Calculated properties

Ni substituting for Rh at the Σ3 (112)[1-10] symmetric tilt grain boundary in CsCl-type RhAl, substituting on the most compressed Rh site, one solute atom per 0.87 nm² / r²SCAN (remark: not checked against measurements) / energy of the segregated solute minus that of the solute on a substitutional site in bulk RhAl -0.05 eV